Simulation summary

clean monoclinic HfO<sub>2</sub>(-111) slab, Ga atom (in C4H10Ga; bonded to 2 C, and to 2 O of the surface) of the adsorbed product of the step GaEt3 → GaEt2* + Et*, coverage 0.76 per nm² / HSE06 ΔSCF on r2SCAN+rVV10 geometries (remark: not checked against measurements; the product may have lower forms) / Ga 2p3/2 core-level binding-energy shift relative to Ga bonded to 3 C in gaseous GaEt3: -0.71 eV
hydroxylated anatase TiO2(001), with 4.7 terminal OH per nm², Ga atom (in C2H6Ga; bonded to 2 C, and to 2 O of the surface) of the adsorbed product of the step O-H* + GaMe3 → O-GaMe2* + CH4, coverage 0.78 per nm² / HSE06 ΔSCF on r2SCAN+rVV10 geometries (remark: not checked against measurements; the real surface's full reconstruction is left out; the product may have lower forms) / chemical shift of the Ga 2p3/2 binding energy referenced to Ga bonded to 3 C in trimethylgallium (TMG) vapor: -0.85 eV